## NiAl(110) (clean surface), Cl atom (bonded to Al, and to Al of the surface) of intact adsorbed AlMe2Cl, adsorbed at a surface density of 1.08 × 10¹⁴ per cm²
r2SCAN ΔSCF on r2SCAN+rVV10 geometries results
remark: not checked against measurements
core-level Cl 2p3/2 binding-energy shift (relative to Cl bonded to Al in gaseous AlMe2Cl, after adding the adsorbate-free surface's work function): -1.87 eV
initial-state part of the Cl 2p3/2 shift (relative to Cl bonded to Al in gaseous AlMe2Cl, after adding the adsorbate-free surface's work function): 0.85 eV
final-state (screening) part of the Cl 2p3/2 shift (relative to Cl bonded to Al in gaseous AlMe2Cl, after adding the adsorbate-free surface's work function): -2.72 eV

## near-interfacial V_O in an amorphous Al2O3/SiO2 bilayer, both layers amorphous, 1.2 Å into the amorphous Al2O3 from interface 1, total charge +2, reaction: H in the O vacancy + H on a nearby anion → the vacancy + H2
HSE06 + transition-state theory with a kT/h prefactor results
remark: one path at one site in one model; more than one step, with one saddle converged; the reactants have a lower arrangement; not checked against measurements
common logarithm of the forward rate coefficient in s⁻¹, with zero-point correction, at 125 °C: 6.5
common logarithm of the forward rate coefficient in s⁻¹, with zero-point correction, at 400 °C: 9.3

## amorphous indium gallium zinc oxide with an atomic ratio of In:Ga:Zn = 5:1:6, O vacancy holding one H (charge 0; with one electron trapped on metals)
r2SCAN results
remark: not checked against measurements; a learned potential made the glass; such forms are almost never the stable ones; most sites may ionize in a larger cell; some sites aren't minima in HSE06
total In, Ga and H hyperfine broadening of the ESR signal (1σ), average of 6 sites: 228.3 mT
total In, Ga and H hyperfine broadening of the ESR signal (1σ), lowest of 6 sites: 47.0 mT
σ of the entire EPR pattern (In, Ga and H hfs), max of 6 sites: 478.1 mT
1σ spread over 6 sites in the rms width of the full EPR spectrum due to In, Ga and H hyperfine splittings: 163.6 mT

## SiH4 adsorbed on hydroxylated rutile SnO2(110), with 4.7 terminal OH and 4.7 bridging OH per nm², coverage 0.78 per nm², intact
RPA+rSE@PBEsol//r2SCAN+rVV10 results
remark: not checked against measurements; depends on the slab's thickness
E_ads (negative for stable adsorption): -0.24 eV

## antimony-doped wurtzite AlN (8.33% of cation sites), stress-free, Al44Sb4N48 SQS supercell, one configuration
r2SCAN results
remark: the same calculation in r2SCAN+rVV10 missed its lab check
k_t²: 1.4 %

## amorphous oxide of Ga and Zn in the atomic ratio 5:1, O atom (bonded to 3 Ga at 1.83 to 2.00 Å), melt-quench model no. 1, without defects
LAK on r2SCAN geometries results
remark: such values missed their lab check; a learned potential made the glass
nuclear quadrupole coupling constant C_Q of ¹⁷O: 3.57 MHz

## CHNC/Ru(10-11)
rev-vdW-DF2 results
remark: this method missed its lab check
E_form (ref. CH4(g), NH3(g), H2(g)): 2.57 eV

## WSi2, [1-10]-oriented step edge on the (110) face, C11b structure, unreconstructed, one layer high, from the vicinal (1 1 -1) surface with terraces 7.8 Å wide, second lowest-energy edge termination in PBEsol at midway chemical potentials, whose least coordinated atom is Si with 5 neighbours, stoichiometric
RPBE on rescaled PBEsol geometries results
remark: the same calculation in r2SCAN+rVV10 missed its lab check; the unreconstructed terrace may be unstable against steps
formation energy per step-edge period: 366 meV
ledge energy per unit length: 79.8 meV/Å

## wurtzite AlN co-doped with Zn (16.7% of cation sites) and Zr (16.7% of cation sites), (0001)-oriented film at -2% biaxial strain, single Al32Zn8Zr8N48 special quasirandom structure, monodomain
r2SCAN+rVV10 results
clamped-ion term e33^(0): -0.74 C m⁻²
internal-strain contribution to the piezoelectric constant e33: 2.33 C m⁻²
clamped-ion elastic modulus C33: 441 GPa

## RuO4 adsorbed on bare W(110), coverage 0.88 per nm², reacted: split into Ru (on W) and 4 × O (on W), 4 Ru-O bonds opened
vdW-DF2 results
remark: the same calculation in r2SCAN+rVV10 missed its lab check; other products may be lower
adsorption energy of the reacted state relative to the gas-phase molecule (negative if exothermic): -12.37 eV

## isolated neutral Kr–Pd diatomic system, Φ = V/V_C, with V_C the bare-nucleus Coulomb repulsion, lowest electronic state found
scalar-relativistic r2SCAN results
remark: not checked against measurements
ratio of the interatomic potential to the unscreened nuclear Coulomb repulsion at 0.7 Å: 0.0238
ratio of the interatomic potential to the unscreened nuclear Coulomb repulsion at 0.8 Å: 0.0168
ratio of the interatomic potential to the unscreened nuclear Coulomb repulsion at 0.9 Å: 0.0116
ratio of the interatomic potential to the unscreened nuclear Coulomb repulsion at 1 Å: 0.00788
ratio of the interatomic potential to the unscreened nuclear Coulomb repulsion at 1.1 Å: 0.00539
ratio of the interatomic potential to the unscreened nuclear Coulomb repulsion at 1.2 Å: 0.00372

## Si (Fd-3m) with N on 1.56% of the Si sites (7.7×10²⁰ cm⁻³), periodic array of neutral dopants, at the undoped r2SCAN lattice, site symmetry 3m, no spin-orbit coupling
HSE06 on r2SCAN geometries results
remark: not checked against measurements; another form is close in energy, and other methods may prefer it
N character of the CBM: 4.0 %
conduction band edge spin splitting (minority minus majority): -0.147 eV

## gas-phase dissociative electron attachment e⁻ + SiH3Ph → SiH2Ph + H⁻
r2SCAN-D4//ωB97X-D3(BJ) results
remark: not checked against measurements
thermochemical threshold at 0 K: 2.93 eV

## single Ru adatom on free-standing monolayer h-BN with one B monovacancy under 4% biaxial tensile strain
HSE06+rVV10 on r2SCAN+rVV10 geometries results
remark: not checked against measurements; leaving the opening costs more
energy barrier for passing through the monolayer from the landing site: 1.11 eV

## aluminum and tantalum co-doped tetragonal-phase Hf0.5Zr0.5O2 (P42/nmc), at 6.25% and 6.25% of cation sites, respectively, epitaxially strained to the (001) plane of the polar phase at +2% biaxial strain, in its own lowest-energy orientation, single Hf14Zr14Al2Ta2O64 SQS
LDA results
remark: the same calculation in r2SCAN+rVV10 missed its lab check; the tetragonal cell is distorted, and is tetragonal only on average
ε_r^S (static, mean): 27.5
static κ normal to the film at fixed strain, in-plane fourfold axis: 30.8
smallest eigenvalue of the static ε_r tensor at zero strain change: 18.0
intermediate principal low-frequency dielectric constant at constant strain, ionic plus electronic: 28.9
ε_max^S (static, largest principal value): 35.6

## wurtzite-type Zn0.67Mg0.33O(0001) capacitor with N-terminated TaN(111) electrodes at zero bias, thickness = 8 cation planes, lower-concentration cation in ordered zigzag chains, misfit strain applied to the rock-salt TaN electrodes, abrupt interfaces and a single domain assumed
r2SCAN+rVV10 results
remark: not checked against measurements; an electrode reconstructed; carriers spilled into the film in r2SCAN+rVV10, so barriers and fields reflect a pinned band edge, not the interface
P_z(film center)/P_z(bulk): 101 %